rev-vdW-DF2 predicts that MoO2(NH2)Cl(ads) on β-Mo2N(001) (Mo/N-term.) has a N–H bond length in the adsorbate of 1.02 angstrom and a longest Mo–O bond in the adsorbed species of 1.86 angstrom.
rev-vdW-DF2 gives Hf(NH)Br on Hf/N-terminated HfN(100) (remark: the program warned about an electronic state) a N–H bond length in the adsorbate of 1.02 angstrom.
rev-vdW-DF2 predicts that Ti(HCl)(NH) on N/Ti-terminated TiN(100) has a N–H bond length in the adsorbate of 1.02 angstrom.
rev-vdW-DF2 predicts that Ta(NH)F2* on the N-terminated ε-TaN(10-11) surface has a N–H bond length in the adsorbate of 1.03 angstrom.
rev-vdW-DF2 predicts that CHNH adsorbed on Si-terminated C54-TiSi2(111) has a N–H bond length in the adsorbate of 1.02 angstrom.
rev-vdW-DF2 gives adsorbed CHNH on Si-terminated TaSi2(10-12) a N–H bond length in the adsorbate of 1.03 angstrom.
rev-vdW-DF2 gives CHCHNH on Al/Ni-terminated NiAl(110) a N–H bond length in the adsorbate of 1.02 angstrom.
rev-vdW-DF2 predicts that CH2C(N)NH on Ni/Si-terminated NiSi(111) has a N–H bond length in the adsorbate of 1.02 angstrom.